Computed values

DFT (PBEsol) predicts that Li2In in Cmcm (r2SCAN-optimized geometry with lattice parameters c < a < b) has a G/A (ballistic) across (111) of 0.507 ×10¹⁵ S/m². DFT (r2SCAN) predicts that Hf3AlN in Cmcm (DFT-r2SCAN optimised structure, a0 < c0 < b0) has a G/A (ballistic) across (111) of 0.672 ×10¹⁵ S/m². r2SCAN + spin-orbit coupling predicts that BaPb in Cmcm (r2SCAN-optimized geometry with lattice parameters c < a < b) has a G/A (ballistic) across (001) of 0.156 ×10¹⁵ S/m², a G/A (ballistic) across (100) of 0.119 ×10¹⁵ S/m², a G/A (ballistic) across (010) of 0.0569 ×10¹⁵ S/m², a G/A (ballistic) across (110) of 0.114 ×10¹⁵ S/m², a G/A (ballistic) across (101) of 0.145 ×10¹⁵ S/m² and a G/A (ballistic) across (011) of 0.148 ×10¹⁵ S/m². DFT (r2SCAN) predicts that LuNi2Al3 in P6/mmm (at the r2SCAN equilibrium geometry) has a G/A (ballistic) across (0001) of 0.494 ×10¹⁵ S/m², a G/A (ballistic) across (10-10) of 0.428 ×10¹⁵ S/m², a G/A (ballistic) across (11-20) of 0.425 ×10¹⁵ S/m² and a G/A (ballistic) across (10-11) of 0.510 ×10¹⁵ S/m². DFT (PBEsol) gives B2 ScAl in Pm-3m (remark: not checked against measurements) a G/A (ballistic) across (001) of 0.371 ×10¹⁵ S/m², a G/A (ballistic) across (110) of 0.381 ×10¹⁵ S/m², a G/A (ballistic) across (111) of 0.375 ×10¹⁵ S/m² and a ballistic conductance per area, mean over all planes of 0.377 ×10¹⁵ S/m². r2SCAN + spin-orbit coupling predicts that Ti2Ga3 in P4/m (r2SCAN structure) has a G/A (ballistic) across (001) of 0.394 ×10¹⁵ S/m², a G/A (ballistic) across (100) of 0.506 ×10¹⁵ S/m², a G/A (ballistic) across (110) of 0.507 ×10¹⁵ S/m², a G/A (ballistic) across (101) of 0.454 ×10¹⁵ S/m² and a G/A (ballistic) across (111) of 0.469 ×10¹⁵ S/m². hybrid DFT (HSE06) predicts that SrMg2Pd in Cmcm (r2SCAN structure, axes a < c < b) has a G/A (ballistic) across (111) of 0.504 ×10¹⁵ S/m². LAK gives epsilon-Au3In (cell chosen so that a < b) (remark: not checked against measurements) a G/A (ballistic) across (001) of 0.736 ×10¹⁵ S/m², a G/A (ballistic) across (100) of 0.832 ×10¹⁵ S/m², a G/A (ballistic) across (010) of 0.819 ×10¹⁵ S/m², a G/A (ballistic) across (110) of 0.843 ×10¹⁵ S/m², a G/A (ballistic) across (101) of 0.812 ×10¹⁵ S/m² and a G/A (ballistic) across (011) of 0.783 ×10¹⁵ S/m². DFT (r2SCAN) gives HfBe2 in P6/mmm (at the r2SCAN equilibrium geometry) (remark: the lattice has imaginary phonons at 295 K in one or more functionals) a G/A (ballistic) across (0001) of 0.937 ×10¹⁵ S/m², a G/A (ballistic) across (10-10) of 0.736 ×10¹⁵ S/m², a G/A (ballistic) across (11-20) of 0.746 ×10¹⁵ S/m² and a G/A (ballistic) across (10-11) of 0.888 ×10¹⁵ S/m². LAK predicts that LuAu3 in Pmmn (DFT-r2SCAN optimised structure, a0 < c0 < b0) has a G/A (ballistic) across (111) of 0.513 ×10¹⁵ S/m². hybrid DFT (HSE06) predicts that Sc5Pd4Si6 in Immm (r²SCAN geometry, a < b < c setting) has a G/A (ballistic) across (111) of 0.239 ×10¹⁵ S/m². hybrid DFT (HSE06) gives nickelphosphide (Ni3P) (at the r2SCAN equilibrium geometry) a G/A (ballistic) across (001) of 0.585 ×10¹⁵ S/m², a G/A (ballistic) across (100) of 0.361 ×10¹⁵ S/m², a G/A (ballistic) across (110) of 0.370 ×10¹⁵ S/m², a G/A (ballistic) across (101) of 0.558 ×10¹⁵ S/m² and a G/A (ballistic) across (111) of 0.538 ×10¹⁵ S/m². hybrid DFT (HSE06) predicts that Lu3Ir3Ga8 in Immm (r²SCAN geometry, a < b < c setting) has a G/A (ballistic) across (111) of 0.392 ×10¹⁵ S/m². r2SCAN + spin-orbit coupling gives Zr5Pd9P7 in Amm2 (DFT-r2SCAN optimised structure, a0 < c0 < b0) a G/A (ballistic) across (001) of 0.146 ×10¹⁵ S/m², a G/A (ballistic) across (100) of 0.129 ×10¹⁵ S/m², a G/A (ballistic) across (010) of 0.0947 ×10¹⁵ S/m², a G/A (ballistic) across (110) of 0.129 ×10¹⁵ S/m², a G/A (ballistic) across (101) of 0.145 ×10¹⁵ S/m² and a G/A (ballistic) across (011) of 0.145 ×10¹⁵ S/m². TASK predicts that LuRu in Pm-3m (remark: not checked against measurements) has a G/A (ballistic) across (001) of 0.972 ×10¹⁵ S/m², a G/A (ballistic) across (110) of 1.09 ×10¹⁵ S/m², a G/A (ballistic) across (111) of 1.12 ×10¹⁵ S/m² and a ballistic conductance per area, mean over all planes of 1.07 ×10¹⁵ S/m². LAK predicts that Y3Ir in Pnma (r2SCAN-optimized geometry with lattice parameters c < a < b) has a G/A (ballistic) across (111) of 0.245 ×10¹⁵ S/m².